Simulation summary

Within PBEsol on HSE06 geometries, a boron–oxygen defect pair (BGa–OAs) in zincblende GaAs (charge 0, spin 1/2, about C3v symmetry, nucleus: Ga with 4 As at 2.45 to 2.46 Å, 6.51 Å from the atom with the most spin, mean of 3 alike) (remark: this charge is never the stable one; the isotropic part lacks core polarization) is found to have an isotropic ⁶⁹Ga hyperfine coupling a of 25.5 MHz and an axial ⁶⁹Ga hyperfine coupling b (A∥ = a + 2b) of 0.55 MHz. Cleavage fracture on a (100) plane decorated with Ta_Ti substitutional defects in TiN in Fm-3m (2.79 Ta per nm² or 1 per 4 primitive cells of the plane, neutral cell, cut between atomic planes 2.12 Å apart, with Ti and N outermost on both sides) was studied in r2SCAN+rVV10 on r2SCAN geometries (remark: not checked against measurements), where its change in the relaxed work of separation per Ta atom (its segregation energy from the crystal to the new surface, negative if it embrittles) equals -0.20 eV, its relative change in the relaxed work of separation (from the pure crystal's) equals -2.5 % and its relaxed work of separation (both faces together) equals 3.49 J/m². A carbon-for-oxygen substitution (CO) in ordered Hf0.5Zr0.5O2 in Pc (on the O site with 2 Hf + 2 Zr neighbours at a mean 2.19 Å, net spin 1 μB at charge +5 and 0 μB at charge +4) was studied in DD-r2SCAN (remark: it has rearranged away from the named sites; one charge is never the lowest (negative U); an unsure charge correction; a lower structure may be missing; such values missed their lab check), where its emission width at 0 K (electron capture at charge +5) equals 0.65 eV. Within LAK on r2SCAN geometries, an O atom (bonded to 1 Ga and 3 Zn at 1.90 to 2.08 Å) in amorphous Ga-Zn mixed oxide with a molar Ga-to-Zn ratio of 1:1 (defect-free, quenched sample 4) (remark: such values missed their lab check; a learned potential made the glass) is found to have a quadrupole coupling C_Q of ¹⁷O of 1.64 MHz. Within DFT (r2SCAN), an iron–magnesium defect pair (FeGa–MgGa) in wurtzite GaN (charge 0, Cs symmetry, local vibrational mode: the highest of 3, mainly a stretch of N-Mg, in a phonon gap) (remark: its lab check passed, but had no case like this) is found to have a harmonic wavenumber of 473 cm-1, a harmonic wavenumber (²⁶Mg in place of ²⁴Mg at the defect's Mg) of 470 cm-1 and a harmonic wavenumber (¹⁵N in place of ¹⁴N at an N 2.11 Å from the defect's Mg) of 464 cm-1. An O atom (of a hydroxyl; neighbours Ga at 1.88 Å (which has 4 O), In at 2.14 Å (5 O); H at 1.007 Å; 1.01 Å from the defect) at interstitial H (charge +1; as a hydroxyl; nearest metals Ga at 2.4 Å, In at 2.7 Å, In at 2.7 Å, Ga at 3.0 Å and Zn at 3.3 Å) in a-In–Ga–Zn–O with cation ratio In:Ga:Zn = 1:3:2 was studied in r2SCAN with a full core hole (remark: such values missed their lab check; a learned potential made the glass), where its shift of the onset of the O K-edge absorption (relative to the same atom without the defect) equals 1.78 eV and its shift of the centroid of the O K-edge absorption (relative to the same atom without the defect) equals 1.13 eV. Within r2SCAN+rVV10//rev-vdW-DF2, CH3OH adsorbed on Ru(0001) precovered with 2.9 CH2CHCH2 per nm² (1.02 nm² cell) (remark: the same calculation in rev-vdW-DF2 missed its lab check on clean surfaces) is found to have an adsorption energy (negative if bound) of -0.64 eV. Within hybrid DFT (HSE06), an oxygen–vacancy defect pair (OSe–VW) in 2H-WSe2 (2H polytype, at the measured lattice, charge -2, C1 but nearly Cs symmetry) (remark: the ground state's spin is unsure) is found to have a mean distance from O to 2 W neighbours (for the defect's O, 72-site cell, one k-point) of 1.943 Å.